the TaC/o-HfO2/TaC stack in short circuit ((001)-oriented Pca2_1 film, C-terminated (111) electrodes) (8 cation planes thick, rock-salt TaC strained to fit the film, single domain, polarization counted from cubic fluorite, at the interface that the polarization points toward) was studied in r²SCAN+rVV10 (remark: not checked against measurements; an electrode reconstructed; an interface reacted; the film reconstructed here), where its areal density of contacts from the film's Hf to the electrode's Ta equals 16.6 per nm², its shortest length of contacts from the film's Hf to the electrode's Ta equals 2.98 Å and its mean length of contacts from the film's Hf to the electrode's Ta equals 3.61 Å.